With PBE0-D3(BJ)//ωB97X-D3(BJ), we obtain for gaseous Co(SiHCl2)(acac) (acac: acetylacetonate) an energy of the S = 1/2 state relative to the S = 3/2 state of 40.1 kJ mol⁻¹.